Simulation summary

Compound	Case	Method	Enthalpy of mixing from the two-dimensional end members Bi₂Br₃I₃ and Bi₂Cl₃I₃ of the same structure type [meV atom⁻¹]
Bi₂BrCl₂I₃	ultrathin sheet	PET-MAD-S 1.6+D3(BJ) (machine-learned potential)	0.191